Computed values

monoclinic Y2Co2Ge2C (C2/m) / r2SCAN / V/N: 16.0 Å³/atom
monoclinic Hf8C2O (C2/m) / r2SCAN / V/N: 17.3 Å³/atom